DFT results

| Formula | Space group | Theory | Hole mobility at 300 K (in the basal plane) [cm²/(V s)] | Hole mobility at 300 K (along c) [cm²/(V s)] | Hole mobility at 300 K (along the stress) [cm²/(V s)] | Hole mobility at 300 K (across the stress, on average) [cm²/(V s)] |
|---|---|---|---|---|---|---|
| AlBP₂ | #156 | PBEsol on HSE06 bands + spin-orbit coupling | 361.9 | 179.6 | 361.9 | 270.7 |